Zr3MoAu2 in #123; GGA-PBEsol; bulk modulus K: 152 GPa